DFT results

r²SCANh gives trigonal Ge3Si [P3m1, no. 156] a calculated smallest valence-to-conduction band separation at the same k-point of 0.76 eV, a calculated E_g (with SOC) of 0.67 eV, a density ρ of 4.67 g cm⁻³ and an energy relative to competing phases of 24 meV/atom. DFT-HSE06 gives triclinic RuNbO5 [P-1, no. 2] a calculated smallest valence-to-conduction band separation at the same k-point of 1.99 eV.